First-principles data

When CH3CH2OH* → CH3CH2O* + H* on Mo(110) precovered with 10.7 O/nm² (1.12 nm² cell) is calculated with harmonic transition-state theory on r2SCAN+rVV10//rev-vdW-DF2 (remark: the same calculation in rev-vdW-DF2 missed its lab check on clean surfaces' barriers; the layer has a lower arrangement that the search missed; any barrier to entering the layer is left out), the log10 of the reactive sticking coefficient at 300 °C, neglecting site blocking by the layer is 0.0.